Calculated properties

Q: What does MACE-MPA-0 (machine-learned potential) give for rhombohedral PbTiO3 (lead(II) titanate) (space group R3m) (+1% axial strain in the [0001] direction)?
A: The energy relative to the unstrained cell is 0.652 meV/atom and the uniaxial stress, positive in tension is 1.597 GPa.

Q: What does r2SCAN+D3(BJ) give for WMoS4 (space group P-6m2) (+1.5% uniaxial strain along [0001]) (remark: without LO-TO splitting)?
A: The highest zone-center phonon is 473 cm-1.

Task: estimate the PBE result for tetragonal CoNiZnSn (space group P4mm).
Answer: lattice constant a 3.107 Å, lattice constant c 5.757 Å, density 9.018 g/cm³, mean distance to the nearest neighbour 2.604 Å, shortest distance from Zn to its first shell of neighbours 2.586 Å and longest distance from Zn to its first shell of neighbours 3.107 Å

Task: estimate the PBE result for hexagonal RhCuAl6 (space group P-6m2) (P = 2.5 GPa).
Answer: density of states within about 0.2 eV of the Fermi level 0.343 states/eV per atom

Task: estimate the PBEsol result for trigonal Ni3Si5Bi (space group P3m1).
Answer: formation energy -0.3 eV/atom

Task: estimate the PBEsol result for orthorhombic BaGdSi4 (space group Immm) (+2% equibiaxial strain in (010)).
Answer: volume 22 Å³/atom

Q: What does PBEsol give for a sheet of InSb3Te6 (remark: doubtful)?
A: The electron affinity is 4.9 eV.

Task: estimate the PBE result for rhombohedral Ca4Li2PbBi (space group R-3m).
Answer: volume 29 Å³/atom

Task: estimate the PBEsol result for monoclinic ordered PtGe0.25Si0.75 (space group Pm) (-1.2% equibiaxial strain in (100)).
Answer: volume 15 Å³/atom

Q: What does rSCAN give for rhombohedral Ag3BO3 (silver(I) orthoborate) (space group R32)?
A: The calculated band gap is 0.0 eV.

Task: estimate the MACE-MPA-0 (machine-learned potential) result for MnFePdNi5 (space group P4/mmm) (+1.6% biaxial strain in the (100) plane, other dimensions held).
Answer: energy relative to the unstrained cell 7.359 meV/atom and mean in-plane stress, positive in tension 5.889 GPa

Q: What does GLLB-SC give for orthorhombic InAl3P2As2 (space group Pmm2)?
A: The calculated band gap is 2.1 eV.

Q: What does PBEsol give for Si2CGe (space group Cm) (+2% biaxial strain in the (010) plane, other dimensions held) (remark: doubtful: the k-mesh, or the interpolation on it, may be too coarse)?
A: The density of states within about 0.2 eV of the Fermi level is 0.146 states/eV per atom.

Q: What does LDA give for tetragonal ScCu2 (space group I4/mmm) (+1.6% equibiaxial strain in (001))?
A: The volume is 14 Å³/atom.

Q: What does LDA give for Cs2PbZnBr6 (space group Pmm2)?
A: The lattice constant a is 5.668 Å, the lattice constant b is 10.06 Å, the lattice constant c is 5.898 Å, the density is 5.024 g/cm³ and the mean distance to the nearest neighbour is 2.813 Å.

Task: estimate the LDA result for rutile tin(IV) oxide (+3% [001] uniaxial strain, lateral dimensions fixed).
Answer: electron effective mass 0.14 m_e
As measured, unstrained SnO2 (P42/mnm) has an electron mass of 0.3 m_e (density-of-states).

Task: estimate the PBE result for marcasite-type ruthenium diantimonide (space group Pnnm).
Answer: lowest optical phonon at the zone centre (negative if imaginary) 86.02 cm⁻¹

Task: estimate the GFN1-xTB (tight binding) result for trigonal WSSe (space group P-3m1) (+0.75% axial strain in the [11-20] direction).
Answer: lowest optical phonon at the zone centre (negative if imaginary) 22.99 cm⁻¹

Task: estimate the r2SCAN result for tetragonal CoNi4Si10 (space group I4/m) (-2% equibiaxial strain in (001)) (remark: doubtful).
Answer: energy relative to the unstrained cell 7.688 meV/atom

Task: estimate the PBEsol result for tetragonal ordered HgS0.75Te0.25 (space group I-42m) (Fmm2 ordering).
Answer: volume 28 Å³/atom

Q: What does HSE06 give for a two-dimensional structure of CoCl2 (cobaltous chloride) (ε_biax = +3.6% in plane)?
A: The ionization potential is 8.4 eV.

Q: What does PBEsol+D3 give for SnSiO4 (space group P21) (+5.4% shear strain between [100] and [010])?
A: The calculated smallest direct gap is 2.581 eV.

Task: estimate the PBE result for rock-salt lanthanum monoselenide (space group Fm-3m).
Answer: density of states within about 0.2 eV of the Fermi level 0.634 states/eV per atom and mean Fermi velocity 6.517 10⁵ m/s

Q: What does WC give for tetragonal ordered Cd0.5Hg0.5Se (space group P-4m2) (+0.5% equibiaxial strain in (001))?
A: The energy relative to the unstrained cell is 0.119 meV/atom and the mean in-plane stress, positive in tension is 0.151 GPa.

Q: What does PBE give for cubic LiMgPdCd (space group F-43m)?
A: The bulk modulus is 66 GPa.

Q: What does PBE give for orthorhombic PdIrSi (space group Amm2) (remark: doubtful: it includes the strain energy of another functional's geometry)?
A: The formation energy is -0.5 eV/atom.

Task: estimate the PET-OMat-S (machine-learned potential) result for Cd5HgS5Se (space group P31m).
Answer: shear modulus (Hill average) 16.44 GPa, Young's modulus (Hill average) 44.50 GPa, elastic constant C11 73.57 GPa, elastic constant C12 42.51 GPa, elastic constant C13 35.13 GPa and elastic constant C33 83.32 GPa

Q: What does PBE give for wurtzite ZnS (space group P63mc) (+1.2% shear strain between [11-20] and [1-100])?
A: The lowest optical phonon at the zone centre (negative if imaginary) is 67.27 cm⁻¹.

Task: estimate the PBE result for tetragonal Ba2RuSnO6 (space group P4/mmm) (remark: not the ground state).
Answer: density 6.991 g/cm³, mean distance to the nearest neighbour 2.214 Å, lattice constant a 4.100 Å, lattice constant c 8.342 Å and mean distance from the Ru site to its 6 nearest neighbours 2.048 Å

Q: What does PBEsol give for orthorhombic LiMg14Zr (space group Amm2)?
A: The lattice constant a is 10.07 Å, the lattice constant b is 6.415 Å, the lattice constant c is 10.97 Å, the density is 2.054 g/cm³ and the mean distance to the nearest neighbour is 3.083 Å.

Q: What does rigid-ion Morse (force field) give for orthorhombic BaSrTi2O6 (BST 50/50) (space group Amm2) (+3% axial strain in the [010] direction) (remark: doubtful)?
A: The energy relative to the unstrained cell is 4.509 meV/atom and the uniaxial stress, positive in tension is 3.782 GPa.

Task: estimate the rev-vdW-DF2 result for trigonal Ga3B3N4As2 (space group P3m1).
Answer: density 4.947 g/cm³, mean distance to the nearest neighbour 1.923 Å, lattice constant a 2.774 Å, lattice constant c 22.53 Å and mean distance from the As site to its first shell of neighbours 2.836 Å